Calculated properties

amorphous indium zinc oxide with an atomic In:Zn ratio of 5:1, In atom (bonded to 6 O at 2.04 to 2.49 Å), quenched sample no. 7, free of defects
functional: HSE06 on r²SCAN geometries
remark: such values missed their lab check, which had only other elements; a learned potential made the glass
quadrupole coupling C_Q of ¹¹⁵In: -306 MHz

wurtzite gallium nitride (space group P6_3mc), complex of a vacant N site and substitutional B on the Ga site, net magnetization 0 μB (q = +3), 1 μB (q = +2)
functional: r2SCAN
remark: one charge is never the lowest (negative U); such energies were too low in their lab check
vertical emission energy if radiative (electron capture at charge +3): 1.11 eV
vertical photoionization energy (hole release from charge +3): 1.25 eV

thermal MoSi2 ALD cycle Mo(CO)6/purge/Si2H6/purge on Si-terminated hex-MoSi2(10-11), doses: 10 Pa for 2 s then 100 Pa for 10 s, with 5 s purges
functional: a mean-field microkinetic model on optB88-vdW//rev-vdW-DF2 (worse than guessing on published processes)
remark: this model missed its lab check; the model has no sink for the precursor's carbon, so any that stays limits growth; no growth of MoSi2; that may be false, as this functional puts deposition too far uphill
net Mo growth per cycle (100 °C): 0.00 atoms/nm²
net Si growth per cycle (100 °C): 0.00 atoms/nm²
net Mo growth per cycle (200 °C): 0.00 atoms/nm²
net Si growth per cycle (200 °C): 0.00 atoms/nm²
net Mo growth per cycle (300 °C): 0.00 atoms/nm²
net Si growth per cycle (300 °C): 0.00 atoms/nm²

monoclinic hafnium oxide (space group P2_1/c), complex of substitutional W on the Hf site and substitutional Si on the Hf site, charge -1, spin 1/2, about C1 symmetry, nucleus: Si with 3 O at 1.67 to 1.70 Å, part of the defect, 4.2 Å from the atom with the most spin
functional: PBEsol on HSE06 geometries
remark: may be spin-contaminated; the isotropic part lacks core polarization
isotropic ²⁹Si hyperfine coupling a: 1544 MHz
axial ²⁹Si hyperfine coupling b (A∥ = a + 2b): 50.2 MHz

single W adatom on Ta(110) with 0.25 ML Ge substituted into the top layer
functional: r²SCAN+rVV10
remark: the adatom is metastable, as it's lower once it enters or rearranges the surface; the clean slab's structure differs between functionals; the added element's arrangement is assumed
energy change on exchange with a surface atom: -1.546 eV

bare Ru(0001), C atom (in C2H6N; bonded to 3 H and N; one of 4 alike) of the adsorbed product of the step Ti(NMe2)3* → Ti(NMe2)2* + NMe2* (earlier: Ti(NMe2)4 dissociates at its bond to NMe2), coverage 0.99 per nm²
functional: PBEsol ΔSCF on r²SCAN+rVV10 geometries
remark: not checked against measurements; the product may have lower forms
core-level C 1s binding-energy shift (relative to C bonded to 3 H and N in gaseous Ti(NMe2)4, a mean over 8 such atoms, after adding the adsorbate-free surface's work function): -0.33 eV

vapor-phase conversion of RhH2Cl and AlH3 into RhH3 and AlH2Cl by exchange of ligands
functional: ωB97M-V on a saddle from the learned potential OrbMol-v2
remark: not checked against measurements; DFT didn't confirm this saddle
transition-state electronic energy relative to the separated reactants (singlet path): -191.9 kJ/mol

bare (110)-oriented tungsten surface, Cl atom (bonded to 3 W of the surface; one of 2 alike) of reacted SOCl2 (split into S (on W), O (on W) and 2 × Cl (on W)), 0.88 nm⁻² coverage
functional: RPBE ΔSCF on r²SCAN+rVV10 geometries
remark: its lab check passed, but had no case like this; other products may be lower
core-level Cl 2p3/2 binding energy (from the Fermi level, calibrated to one measured line): 199.65 eV

Sr-doped t-HfO2 (P42/nmc) with 3.12% cation substitution, 1.56% charge-compensating and 1.56% uncompensated O vacancies per O site, no applied stress, one SQS realization with cell contents Hf31SrO62
functional: HSE06
remark: not checked against measurements; the tetragonal cell is distorted, and is tetragonal only on average
theoretical band gap (counting any defect levels): 2.6 eV

single W adatom on Al(111) with 0.25 ML Ti substituted into the top layer
functional: transition-state theory on RPBE with r²SCAN+rVV10's prefactor
remark: not checked against measurements; the added element's arrangement is assumed; the prefactor is assumed, and may be tenfold off
rate per path of exchange with a surface atom (25 °C): 1.1e-06 s⁻¹
rate per path of exchange with a surface atom (100 °C): 0.0059 s⁻¹
rate per path of exchange with a surface atom (250 °C): 110 s⁻¹
rate per path of exchange with a surface atom (400 °C): 25000 s⁻¹

single aluminum adatom at a close-packed step of V(110)
functional: transition-state theory on r²SCAN+rVV10 with PBEsol's prefactor
remark: this method missed its lab check on barriers
rate per path of hopping along the step's foot (25 °C): 1.8e+08 s⁻¹
rate per path of hopping along the step's foot (100 °C): 1.3e+09 s⁻¹
rate per path of hopping along the step's foot (250 °C): 1.3e+10 s⁻¹
rate per path of hopping along the step's foot (400 °C): 4.7e+10 s⁻¹

palladium monosilicide (space group Pnma), free-standing 0.73 nm diameter [100] nanowire, Pd8Si8 per period, 16 atoms in total
functional: r2SCAN
remark: not checked against measurements; partly reconstructed from the ideal cut
excess energy over the bulk crystal (0 K): 0.731 eV/atom
excess energy per nominal surface area (0 K): 1.45 J/m²